DFT results

- orthorhombic NiCdLa4O4 (Cmmm): HSE06 (remark: doubtful: the cell and its end members may not have kept one structure) energy relative to the composition-weighted average of La2CdO2 and La2NiO2 in their I4/mmm forms 20.06 meV atom⁻¹